Formula; Theory; Remark; Formation energy (against SiH4(g) and H2(g)) [eV]
SiH3SiH adsorbed on Ru/Si-terminated CsCl-type RuSi(110); RPBE//rev-vdW-DF2; "the same calculation in rev-vdW-DF2 missed its lab check; a bond is so stretched that an adsorbate may be little more than its pieces"; -0.99